DFT results

Compound & Space group & System & Functional & Result & experiment \\
\hline
monoclinic GeN$_{2}$Zn & P2$_{1}$/c & - & PBE & crystal density 5.566 g/cm^3; average nearest-neighbor distance 1.910 Å; cell parameter a 5.555 Å; unit cell dimension b 6.453 Å; lattice constant c 5.529 Å; angle between the a and c axes of the conventional cell 91.29 degrees & - \\
cubic perovskite NbO$_{3}$Sr & - & - & PBE & crystal density 5.668 g/cm^3; average nearest-neighbor distance 2.198 Å; cell parameter a 4.060 Å; mean distance d$_{avg}$ of the 6 nearest atoms from the Nb site 2.030 Å & a = 4.023 Å (cubic perovskite) \\
rhombohedral C$_{5}$PbSi$_{4}$ & R3m & - & PBE & crystal density 5.273 g/cm^3; average nearest-neighbor distance 1.914 Å; cell parameter a 3.218 Å; lattice constant c 40.00 Å; mean distance d$_{avg}$ of the 4 nearest atoms from the Pb site 2.185 Å & - \\
monoclinic tungsten vanadium selenide WVSe$_{4}$ & P2$_{1}$/c & magnetic moments reversed on every other (001) plane & PBEsol & crystal density 8.131 g/cm^3; average nearest-neighbor distance 2.464 Å & - \\
NaCl-type BrCs & - & biaxially strained by -4.5% in the (001) plane & PBE & crystal density 3.784 g/cm^3; average nearest-neighbor distance 3.527 Å; smallest first-neighbour distance of cesium 3.527 Å; largest Cs–ligand distance in the first coordination shell 3.753 Å; lattice strain perpendicular to the (001) planes 1.620 % & unstrained BrCs (Pm-3m): density 4.43 g/cm³ (298 K) \\
tetragonal barium aluminum zirconium oxide BaAl$_{2}$ZrO$_{6}$ & P4/mmm & - & PBEsol & crystal density 6.050 g/cm^3; average nearest-neighbor distance 1.995 Å; cell parameter a 3.735 Å; lattice constant c 7.448 Å; mean distance d$_{avg}$ of the 12 nearest atoms from the Zr site 2.513 Å & - \\
trigonal Al$_{2}$NP & P3m1 & - & r2SCAN & crystal density 2.741 g/cm^3; average nearest-neighbor distance 2.024 Å; cell parameter a 3.467 Å; lattice constant c 5.760 Å; mean first-shell distance at the Al site 2.087 Å & - \\
hexagonal strontium tin telluride SrSnTe$_{3}$ & P6$_{3}$/mmc & - & PBEsol & crystal density 5.960 g/cm^3; average nearest-neighbor distance 3.143 Å; cell parameter a 7.731 Å; lattice constant c 6.343 Å; mean distance d$_{avg}$ of the 2 nearest atoms from the Te site 3.003 Å & - \\
fcc Cu & - & +1.6% [110] uniaxial strain & PBEsol & crystal density 9.296 g/cm^3; average nearest-neighbor distance 2.514 Å; smallest first-neighbour distance of copper 2.514 Å; largest Cu–ligand distance in the first coordination shell 2.559 Å; average strain perpendicular to the loading direction -0.568 % & unstrained Cu (cubic, Fm-3m): density 8.92 g/cm³ (293 K) \\
trigonal lead mercury sulfide PbHgS$_{2}$ & P3m1 & - & r2SCAN & crystal density 6.413 g/cm^3; average nearest-neighbor distance 2.636 Å; cell parameter a 4.213 Å; lattice constant c 7.950 Å; mean distance d$_{avg}$ of the 4 nearest atoms from the Hg site 2.578 Å & - \\
PbMg4Se5 & Imm2 & - & LDA & crystal density 4.236 g/cm^3; average nearest-neighbor distance 2.577 Å; cell parameter a 4.203 Å; unit cell dimension b 21.92 Å; lattice constant c 5.950 Å; mean distance d$_{avg}$ of the 4 nearest atoms from the Mg site 2.552 Å & - \\
rhombohedral titanium indium oxide TiIn$_{3}$O$_{6}$ & R3 & - & PBEsol & crystal density 6.645 g/cm^3; average nearest-neighbor distance 2.052 Å; cell parameter a 5.448 Å; lattice constant c 14.24 Å; mean distance d$_{avg}$ of the 6 nearest atoms from the Ti site 2.024 Å & - \\